Simulation summary

Within DFT (r2SCAN), an O atom (bonded to 3 In; 3.69 Å from the defect) at an O vacancy holding one H (charge -1; as H on metal; the missing O was bonded to 1 In, 1 Ga and 2 Zn; nearest metals Zn at 1.7 Å, Zn at 1.8 Å, Ga at 1.8 Å, In at 2.6 Å and Zn at 3.3 Å) in non-crystalline InGaZnO4 formed by cooling at 270 kelvin per picosecond (remark: not checked against measurements; a learned potential made the glass; it may ionize in a larger cell; metals trap two of the electrons, and in HSE06 such forms are almost never as stable as charge +1; without the cell's charged background, about 0.2 eV higher per unit of positive charge; with the core hole its sign may differ) is found to have an O 1s BE shift (initial state only) vs. mean O BE of the defect-free film of -0.14 eV and an initial-state ΔBE(O 1s) vs. the same atom without the defect of 0.06 eV.